First-principles data

Calculations on an H atom (neighbours Ga at 1.66 Å (which has 4 O), Zn at 1.68 Å (3 O); nearest O at 2.56 and 2.59 Å) at interstitial H (charge -1; as H on metal; nearest metals Ga at 1.7 Å, Zn at 1.7 Å, Ga at 2.6 Å, Zn at 2.9 Å and Zn at 3.3 Å) in amorphous oxide of Ga and Zn in the atomic ratio 1:2 with HSE06 on r²SCAN geometries (remark: such values missed their lab check, which had only other elements; a learned potential made the glass; usually not the lowest form at this charge) yield a ²H NMR quadrupolar coupling parameter C_Q of 0.078 MHz and a η (EFG) of 0.38.
With HSE06 on r²SCAN geometries, we obtain for an H atom (neighbours Ga at 1.59 Å (which has 3 O), Ga at 2.14 Å (2 O); nearest O at 2.64 and 2.88 Å) at an O vacancy holding one H (charge -1; as H on metal; the missing O was bonded to 3 Ga; nearest metals Ga at 1.5 Å, Ga at 2.1 Å, Ga at 2.4 Å, Ga at 3.7 Å and Ga at 3.8 Å) in amorphous In-Ga-Zn oxide (In:Ga:Zn = 1:4:1) (remark: such values missed their lab check, which had only other elements; a learned potential made the glass; metals trap two of the electrons, and in HSE06 such forms are almost never as stable as charge +1) a ²H NMR quadrupolar coupling parameter C_Q of 0.075 MHz and a η (EFG) of 0.08.
Calculations on an H atom (of a hydroxyl; nearest O at 0.972 and 2.17 Å; its O has Ga at 1.89 Å (which has 4 O), Ga at 1.92 Å (4 O)) at interstitial H (charge +1; as a hydroxyl; nearest metals Ga at 2.4 Å, Ga at 2.5 Å, Ga at 2.9 Å, Ga at 3.1 Å and Zn at 3.3 Å) in amorphous oxide of Ga and Zn in the atomic ratio 5:1 with LAK on r²SCAN geometries (remark: such values missed their lab check, which had only other elements; a learned potential made the glass) yield a ²H NMR quadrupolar coupling parameter C_Q of 0.276 MHz and a η (EFG) of 0.10.
With DFT (r2SCAN), we obtain for an H atom (neighbours Ga at 1.53 Å (which has 3 O); nearest O at 2.55 and 2.57 Å) at interstitial H (charge -1; as H on metal; nearest metals Ga at 1.5 Å, Ga at 2.4 Å, Ga at 2.8 Å, Ga at 3.1 Å and Ga at 3.3 Å) in amorphous In-Ga-Zn-O (In:Ga:Zn = 2:3:1) (remark: such values missed their lab check, which had only other elements; a learned potential made the glass; usually not the lowest form at this charge; includes a lasting rearrangement of the glass) a ²H NMR quadrupolar coupling parameter C_Q of 0.083 MHz and a η (EFG) of 0.11.
With DFT (r2SCAN), we obtain for an H atom (neighbours Ga at 1.52 Å (which has 3 O); nearest O at 2.16 and 2.41 Å) at interstitial H (charge -1; as H on metal; nearest metals Ga at 1.5 Å, Ga at 2.2 Å, Ga at 2.6 Å, Ga at 3.2 Å and Ga at 3.3 Å) in amorphous oxide of In and Ga in the atomic ratio 1:5 (remark: such values missed their lab check, which had only other elements; a learned potential made the glass; usually not the lowest form at this charge) a ²H NMR quadrupolar coupling parameter C_Q of 0.080 MHz and a η (EFG) of 0.26.
With HSE06 on r²SCAN geometries, we obtain for an H atom (neighbours In at 2.02 Å (which has 5 O), In at 2.11 Å (4 O); nearest O at 2.67 and 2.74 Å) at an O vacancy holding one H (charge -1; as H on metal; the missing O was bonded to 4 In; nearest metals In at 2.2 Å, In at 2.3 Å, In at 2.5 Å, In at 2.6 Å and Ga at 3.5 Å) in amorphous In-Ga-Zn-O (In:Ga:Zn = 3:1:1) (remark: such values missed their lab check, which had only other elements; a learned potential made the glass; it may ionize in a larger cell; metals trap two of the electrons, and in HSE06 such forms are almost never as stable as charge +1) a ²H NMR quadrupolar coupling parameter C_Q of -0.022 MHz and a η (EFG) of 0.86.
With HSE06 on r²SCAN geometries, we obtain for an H atom (neighbours In at 1.90 Å (which has 5 O), In at 2.38 Å (5 O); nearest O at 2.44 and 2.46 Å; H at 1.48 Å) at two interstitial H from a split H2 (charge 0; as one H on metal and a hydroxyl; the metals nearest to either H are In at 1.9 Å, In at 2.4 Å, Ga at 2.4 Å, In at 2.5 Å and In at 2.9 Å) in amorphous oxide of In and Ga in the atomic ratio 3:1 (remark: such values missed their lab check, which had only other elements; a learned potential made the glass) a ²H NMR quadrupolar coupling parameter C_Q of 0.035 MHz and a η (EFG) of 0.52.
With LAK on r²SCAN geometries, we obtain for an H atom (neighbours Ga at 1.52 Å (which has 3 O); nearest O at 2.60 and 2.65 Å) at an O vacancy holding one H (charge -1; as H on metal; the missing O was bonded to 1 In, 1 Ga and 1 Zn; nearest metals In at 1.7 Å, Ga at 1.8 Å, Ga at 2.7 Å, Ga at 3.1 Å and In at 3.7 Å) in amorphous In-Ga-Zn-O (In:Ga:Zn = 3:2:1) (remark: such values missed their lab check, which had only other elements; a learned potential made the glass; metals trap two of the electrons, and in HSE06 such forms are almost never as stable as charge +1; includes a lasting rearrangement of the glass) a ²H NMR quadrupolar coupling parameter C_Q of 0.089 MHz and a η (EFG) of 0.02.
With LAK on r²SCAN geometries, we obtain for an H atom (neighbours Zn at 1.54 Å (which has 3 O), In at 2.20 Å (5 O); nearest O at 2.34 and 2.42 Å) at an O vacancy with one H 3.6 Å away (charge -1; as H on metal; the missing O was bonded to 1 In, 2 Ga and 1 Zn; the metals nearest to the vacant site are Ga at 1.3 Å, In at 1.7 Å, Zn at 2.7 Å, Ga at 3.1 Å and Zn at 3.3 Å) in amorphous In-Ga-Zn-O (In:Ga:Zn = 2:1:3) (remark: such values missed their lab check, which had only other elements; a learned potential made the glass; metals trap two of the electrons, and in HSE06 such forms are almost never as stable as charge +1) a ²H NMR quadrupolar coupling parameter C_Q of 0.070 MHz and a η (EFG) of 0.24.
With HSE06 on r²SCAN geometries, we obtain for an H atom (neighbours In at 1.83 Å (which has 5 O), In at 1.96 Å (5 O); nearest O at 2.52 and 2.53 Å) at an O vacancy with one H 3.3 Å away (charge -1; as H on metal; the missing O was bonded to 3 In; the metals nearest to the vacant site are In at 1.4 Å, In at 1.9 Å, In at 2.3 Å, In at 3.1 Å and In at 3.8 Å) in In2O3 in the amorphous phase (remark: such values missed their lab check, which had only other elements; a learned potential made the glass; metals trap two of the electrons, and in HSE06 such forms are almost never as stable as charge +1) a ²H NMR quadrupolar coupling parameter C_Q of 0.065 MHz and a η (EFG) of 0.23.
With DFT (r2SCAN), we obtain for an H atom (of a hydroxyl; nearest O at 1.002 and 1.71 Å; its O has Zn at 1.90 Å (which has 4 O), Zn at 2.03 Å (4 O), In at 2.35 Å (5 O)) at interstitial H (charge +1; as a hydroxyl; nearest metals Zn at 2.5 Å, Zn at 2.5 Å, In at 2.7 Å, In at 3.0 Å and In at 3.0 Å) in amorphous oxide of In and Zn in the atomic ratio 1:1 (remark: such values missed their lab check, which had only other elements; a learned potential made the glass) a ²H NMR quadrupolar coupling parameter C_Q of 0.187 MHz and a η (EFG) of 0.01.
With LAK on r²SCAN geometries, we obtain for an H atom (neighbours In at 1.78 Å (which has 4 O), In at 2.29 Å (5 O); nearest O at 2.65 and 2.81 Å) at an O vacancy holding two H (charge +2; as one H on metal and a hydroxyl; the missing O was bonded to 3 In; nearest metals In at 2.0 Å, In at 2.3 Å, In at 2.7 Å, Zn at 2.8 Å and In at 3.5 Å) in amorphous oxide of In and Zn in the atomic ratio 5:1 (remark: such values missed their lab check, which had only other elements; a learned potential made the glass) a ²H NMR quadrupolar coupling parameter C_Q of 0.057 MHz and a η (EFG) of 0.22.
Calculations on an H atom (neighbours In at 1.81 Å (which has 4 O), In at 2.08 Å (5 O), In at 2.21 Å (3 O); nearest O at 2.47 and 2.63 Å) at an O vacancy with one H 2.5 Å away (charge -1; as H on metal; the missing O was bonded to 3 In; the metals nearest to the vacant site are In at 1.9 Å, In at 2.2 Å, In at 2.4 Å, In at 2.5 Å and Ga at 3.6 Å) in amorphous In-Ga-Zn-O (In:Ga:Zn = 5:1:6) with DFT (r2SCAN) (remark: such values missed their lab check, which had only other elements; a learned potential made the glass; it may ionize in a larger cell; metals trap two of the electrons, and in HSE06 such forms are almost never as stable as charge +1; includes a lasting rearrangement of the glass) yield a ²H NMR quadrupolar coupling parameter C_Q of 0.054 MHz and a η (EFG) of 0.47.
With HSE06 on r²SCAN geometries, we obtain for an H atom (neighbours Zn at 1.64 Å (which has 2 O), Ga at 1.83 Å (4 O), Zn at 2.20 Å (3 O); nearest O at 2.35 and 2.61 Å) at an O vacancy holding one H (charge -1; as H on metal; the missing O was bonded to 1 Ga and 3 Zn; nearest metals Zn at 1.6 Å, Zn at 2.2 Å, Zn at 2.2 Å, Ga at 2.3 Å and Zn at 3.3 Å) in amorphous oxide of Ga and Zn in the atomic ratio 1:5 (remark: such values missed their lab check, which had only other elements; a learned potential made the glass; it may ionize in a larger cell; metals trap two of the electrons, and in HSE06 such forms are almost never as stable as charge +1) a ²H NMR quadrupolar coupling parameter C_Q of 0.064 MHz and a η (EFG) of 0.52.
Calculations on an H atom (neighbours In at 1.78 Å (which has 4 O), In at 2.10 Å (4 O), Zn at 2.19 Å (4 O); nearest O at 2.28 and 2.66 Å) at an O vacancy holding two H (charge 0; as two H on metals; the missing O was bonded to 1 In, 1 Ga and 2 Zn; nearest metals Ga at 1.8 Å, Zn at 2.1 Å, In at 2.4 Å, Zn at 2.6 Å and Ga at 3.3 Å) in amorphous In-Ga-Zn-O (In:Ga:Zn = 1:1:4) with DFT (r2SCAN) (remark: such values missed their lab check, which had only other elements; a learned potential made the glass) yield a ²H NMR quadrupolar coupling parameter C_Q of 0.047 MHz and a η (EFG) of 0.57.
With DFT (r2SCAN), we obtain for an H atom (of a hydroxyl; nearest O at 0.967 and 2.52 Å; its O has In at 2.18 Å (which has 6 O), In at 2.25 Å (6 O)) at interstitial H (charge +1; as a hydroxyl; nearest metals In at 2.7 Å, In at 2.8 Å, In at 3.0 Å, Ga at 3.2 Å and Ga at 3.3 Å) in amorphous InGaZnO4 of low density (5.53 g/cm³) (remark: such values missed their lab check, which had only other elements; a learned potential made the glass; includes a lasting rearrangement of the glass) a ²H NMR quadrupolar coupling parameter C_Q of 0.303 MHz and a η (EFG) of 0.02.
With LAK on r²SCAN geometries, we obtain for an H atom (neighbours Zn at 1.59 Å (which has 2 O), Zn at 1.89 Å (4 O); nearest O at 2.38 and 2.69 Å) at an O vacancy holding two H (charge 0; as two H on metals; the missing O was bonded to 4 Zn; nearest metals Zn at 1.7 Å, Zn at 2.0 Å, Zn at 2.5 Å, Zn at 3.1 Å and Zn at 3.4 Å) in amorphous In-Zn oxide (In:Zn = 1:3) (remark: such values missed their lab check, which had only other elements; a learned potential made the glass; includes a lasting rearrangement of the glass) a ²H NMR quadrupolar coupling parameter C_Q of 0.070 MHz and a η (EFG) of 0.20.
Calculations on an H atom (of a hydroxyl; nearest O at 0.974 and 1.87 Å; its O has In at 2.19 Å (which has 6 O), In at 2.20 Å (6 O), In at 2.34 Å (4 O)) at interstitial H (charge -1; as a hydroxyl; nearest metals In at 2.5 Å, Ga at 2.6 Å, In at 2.6 Å, In at 2.7 Å and In at 3.3 Å) in amorphous oxide of In and Ga in the atomic ratio 2:1 with HSE06 on r²SCAN geometries (remark: such values missed their lab check, which had only other elements; a learned potential made the glass; metals trap two of the electrons, and in HSE06 such forms are almost never as stable as charge +1) yield a ²H NMR quadrupolar coupling parameter C_Q of 0.272 MHz and a η (EFG) of 0.04.
Calculations on an H atom (of a hydroxyl; nearest O at 0.985 and 1.80 Å; its O has Zn at 1.93 Å (which has 4 O), Zn at 1.96 Å (4 O)) at interstitial H (charge -1; as a hydroxyl; nearest metals Zn at 2.4 Å, In at 2.5 Å, Zn at 2.6 Å, Zn at 3.0 Å and In at 3.0 Å) in amorphous In-Ga-Zn-O (In:Ga:Zn = 2:1:2) with HSE06 on r²SCAN geometries (remark: such values missed their lab check, which had only other elements; a learned potential made the glass; it may ionize in a larger cell; metals trap two of the electrons, and in HSE06 such forms are almost never as stable as charge +1; includes a lasting rearrangement of the glass) yield a ²H NMR quadrupolar coupling parameter C_Q of 0.234 MHz and a η (EFG) of 0.06.
Calculations on an H atom (neighbours Zn at 1.63 Å (which has 3 O), Zn at 1.67 Å (3 O); nearest O at 2.41 and 2.61 Å) at interstitial H (charge -1; as H on metal; nearest metals Zn at 1.6 Å, Zn at 1.7 Å, Zn at 2.8 Å, Ga at 3.0 Å and Zn at 3.1 Å) in amorphous oxide of Ga and Zn in the atomic ratio 2:1 with HSE06 on r²SCAN geometries (remark: such values missed their lab check, which had only other elements; a learned potential made the glass; usually not the lowest form at this charge) yield a ²H NMR quadrupolar coupling parameter C_Q of 0.080 MHz and a η (EFG) of 0.28.
Calculations on an H atom (of a hydroxyl; nearest O at 0.983 and 1.95 Å; its O has In at 2.22 Å (which has 6 O), In at 2.25 Å (6 O), In at 2.37 Å (6 O)) at interstitial H (charge +1; as a hydroxyl; nearest metals In at 2.7 Å, In at 2.8 Å, Zn at 2.8 Å, In at 2.9 Å and In at 3.1 Å) in amorphous In-Zn oxide (In:Zn = 2:1) with HSE06 on r²SCAN geometries (remark: such values missed their lab check, which had only other elements; a learned potential made the glass) yield a ²H NMR quadrupolar coupling parameter C_Q of 0.244 MHz and a η (EFG) of 0.03.
With LAK on r²SCAN geometries, we obtain for an H atom (of a hydroxyl; nearest O at 0.973 and 2.11 Å; its O has Zn at 1.92 Å (which has 4 O), Zn at 2.03 Å (5 O), Zn at 2.15 Å (4 O)) at interstitial H (charge +1; as a hydroxyl; nearest metals Zn at 2.4 Å, Zn at 2.5 Å, Zn at 2.7 Å, Zn at 2.8 Å and Ga at 3.1 Å) in amorphous In-Ga-Zn-O (In:Ga:Zn = 3:1:2) (remark: such values missed their lab check, which had only other elements; a learned potential made the glass) a ²H NMR quadrupolar coupling parameter C_Q of 0.276 MHz and a η (EFG) of 0.04.